Simulation summary

compound & symmetry & case & functional & remark & result \\
\hline
AlGa2N3 & Imm2 & +1.5% biaxial strain in the (001) plane & PBEsol & without LO-TO splitting & highest phonon wavenumber at q = 0 (without LO–TO splitting) 683 cm⁻¹ \\
FePt$_{2}$Ni$_{9}$ & Cmmm & under biaxial strain of +4.5% in the (001) plane & EAM (force field) & - & volume per atom 11.4 Å^3/atom \\
Sn$_{2}$GeSiO$_{8}$ & P2/m & under biaxial strain of +2.25% in the (001) plane & PBE & - & a 4.696 Å; b 3.099 Å; lattice parameter c 8.977 Å; density ρ 5.928 g/cm^3; average nearest-neighbour interatomic distance 1.912 Å; shortest Si–X distance (X in the first shell) 1.765 Å \\
HgBe$_{3}$S$_{4}$ & Pm & P = 4.5 GPa & PBEsol & - & volume per atom 15.8 Å^3/atom \\
Mn2AlO4 & Imma & - & CHGNet 0.3.0 (machine-learned potential) & - & volume per atom 11.0 Å^3/atom \\
SrPdGa$_{3}$ & Cmcm & - & PBEsol & - & volume per atom 19.9 Å^3/atom \\
Fe2PtNi9 & P4/mmm & +2% uniaxial strain along [100], other dimensions held & PBE & - & net spin moment 0.97 Bohr magnetons per atom \\
ZrAg$_{5}$Sn$_{2}$ & Pmm2 & under biaxial strain of -2% in the (100) plane & LDA & - & volume per atom 18.0 Å^3/atom \\